DFT results

crystal, case, theory, net spin moment of the cell [μB], largest spin moment on one atom [μB]
scheelite-type strontium molybdate, "substitutional yttrium on the molybdenum site (Y_Mo), 25% Y", DFT-LDA, 3, 0.599